Simulation summary

Crystal  Symmetry  Case  Functional  Result
LiMg  Fd-3m  -  r2SCAN meta-GGA  D_calc 1.23 g/cm^3; ΔE vs. competing phases 21 meV/atom; atomization energy per atom 1.68 eV atom⁻¹; D(E_F) 0.39 per eV per atom
vanadium monoxide (VO)  P63/mmc  temperature: 300  r²SCAN+U  four-phonon contribution to the total scattering rate of heat-carrying phonons at 300 K (BTE, r2SCAN+U) 7.9 %; r2SCAN+U BTE phonon MFP at 50% thermal conductivity accumulation at 300 K 117.3 nm
RhTaO4  I41md  -  r2SCAN meta-GGA  computed smallest direct gap 1.33 eV
Zr6ON2  Pnnm  (120) slab  r2SCAN meta-GGA  E_vac − E_F 3.75 eV